Computed values

Task: estimate the HSE06+BSE result for C6H14S5 in C2 (at 3 GPa).
Answer: electron–hole binding energy of the lowest direct excitonic state 1.425 eV, photon energy of the first optically allowed exciton resonance 4.321 eV and BSE refractive index at 589 nm 1.975

Task: estimate the DFT-LDA result for Bi1 Na3 Sb2 Sr3 in P-62m, #189.
Answer: V/N 30.1 Å³/atom

Task: estimate the MACE-MPA-0 (machine-learned potential) result for Ag2 Cr1 Ga1 O4 in C2/m, #12.
Answer: Hill-averaged shear modulus G_H 55.63 GPa, Young's modulus (Voigt–Reuss–Hill average) 147.7 GPa, Hill-averaged Poisson ratio 0.328, longitudinal wave speed c_L in a polycrystal 5.734 km s⁻¹, polycrystalline shear wave velocity 2.904 km s⁻¹ and θ_D from elastic constants 416.1 K

Q: What does PET-OMat-S (machine-learned potential) give for Cr8 Ti1 V3 in P-4m2, #115?
A: The bulk elastic modulus is 204 GPa.